DFT results

Calculations on BaSnO3(110) grown on ZnWO4(110) with r2SCAN+rVV10 with HSE06 band edges yield a VBO (BaSnO3 − ZnWO4) of 1.05 eV and a CBO (BaSnO3 − ZnWO4) of -0.716 eV.
With r2SCAN+rVV10 with HSE06 band edges, we obtain for SrS2(001) grown on Ge(100), coincidence cell 2 a VBO (SrS2 − Ge) of 0.231 eV and a CBO (SrS2 − Ge) of 1.94 eV.
With r2SCAN+rVV10 with HSE06 band edges, we obtain for InSb(110) grown on Sr4P2O(001) a VBO (InSb − Sr4P2O) of 0.795 eV and a CBO (InSb − Sr4P2O) of -1.02 eV.
With r2SCAN+rVV10 with HSE06 band edges, we obtain for P-3m1 Mg3Sb2(0001) on P63/mmc MoTe2(0001) a VBO (Mg3Sb2 − MoTe2) of 0.873 eV and a CBO (Mg3Sb2 − MoTe2) of 0.182 eV.
Calculations on Fddd Sc2Te3(001) on P3221 SiO2(10-11), fit 2 with r2SCAN+rVV10 with HSE06 band edges yield a VBO (Sc2Te3 − SiO2) of 4.06 eV and a CBO (Sc2Te3 − SiO2) of -3.48 eV.
Calculations on P42/mnm MgF2(110) on P42/mnm TiO2(110), fit 4 with r2SCAN+rVV10 with HSE06 band edges yield a VBO (MgF2 − TiO2) of -2.81 eV and a CBO (MgF2 − TiO2) of 3.45 eV.
With r2SCAN+rVV10 with HSE06 band edges, we obtain for Ca2V2O7(001) grown on CuInS2(110) a VBO (Ca2V2O7 − CuInS2) of -3.17 eV and a CBO (Ca2V2O7 − CuInS2) of 0.151 eV.
With r2SCAN+rVV10 with HSE06 band edges, we obtain for R-3m NaInSe2(10-14) on Pnma Sb2Se3(100), fit 2 a VBO (NaInSe2 − Sb2Se3) of -0.169 eV and a CBO (NaInSe2 − Sb2Se3) of 0.272 eV.
Calculations on Na2PtO2(001) grown on LaCrO3(100) with r2SCAN+rVV10 with HSE06 band edges yield a VBO (Na2PtO2 − LaCrO3) of 0.624 eV and a CBO (Na2PtO2 − LaCrO3) of -0.595 eV.
With r2SCAN+rVV10 with HSE06 band edges, we obtain for BiO2(100) grown on AlN(11-20) a VBO (BiO2 − AlN) of -0.464 eV and a CBO (BiO2 − AlN) of -3.80 eV.
Calculations on NiCl2(0001) grown on BeO(10-10) with r2SCAN+rVV10 with HSE06 band edges yield a VBO (NiCl2 − BeO) of 0.263 eV and a CBO (NiCl2 − BeO) of -5.10 eV.
With r2SCAN+rVV10 with HSE06 band edges, we obtain for Fm-3m SnTe(100) on P63cm YInO3(10-10) a VBO (SnTe − YInO3) of 3.34 eV and a CBO (SnTe − YInO3) of 0.0199 eV.
Calculations on CaO(100) grown on CdP2(100) with r2SCAN+rVV10 with HSE06 band edges yield a VBO (CaO − CdP2) of -1.08 eV and a CBO (CaO − CdP2) of 2.11 eV.
With r2SCAN+rVV10 with HSE06 band edges, we obtain for SnTe(100) grown on AlN(10-10) a VBO (SnTe − AlN) of 2.73 eV and a CBO (SnTe − AlN) of -2.66 eV.
With r2SCAN+rVV10 with HSE06 band edges, we obtain for Ge3N4(10-10) grown on BaHfN2(001) a VBO (Ge3N4 − BaHfN2) of -1.89 eV and a CBO (Ge3N4 − BaHfN2) of -0.206 eV.
With r2SCAN+rVV10 with HSE06 band edges, we obtain for P2/c InTaO4(010) on I-42d CuInSe2(101), fit 2 a VBO (InTaO4 − CuInSe2) of -2.22 eV and a CBO (InTaO4 − CuInSe2) of 2.40 eV.